First-principles data

HCOOH* → CHOH* + O* on Ru(10$\bar{1}$5) with 1.2 2,3-dimethylbutadiene molecules per nm² preadsorbed, 1.69 nm² cell, dmbd: 2,3-dimethylbutadiene | harmonic transition-state theory on rev-vdW-DF2 (remark: this method missed its lab check on clean surfaces' barriers; an adsorbed state may be short-lived) | 200 °C forward rate constant, log10(k/s⁻¹) 5.5 | 300 °C forward rate constant, log10(k/s⁻¹) 6.8 | 400 °C forward rate constant, log10(k/s⁻¹) 7.7
beta-Ga$_2$O$_3$, W substitutional on Ga (W$_{Ga}$), charge 0, spin 3/2, on the Ga site with 6 O at a mean 2.00 Å, about Cs symmetry, nucleus: Ga with 6 O at 1.93 to 2.09 Å, 3.13 Å from the atom with the most spin, mean of 2 alike | HSE06 | ⁶⁹Ga quadrupolar coupling constant C$_Q$ 12.3 MHz | electric field gradient asymmetry parameter 0.23 | site spin magnetisation (Voronoi-cell integration) 0.009 electrons | s-projected spin magnetization within the atom's PAW sphere 0.008 electrons | N$_p$↑ − N$_p$↓ in the atom's PAW sphere 0.001 electrons | integrated d spin density inside the atomic PAW sphere 0.001 electrons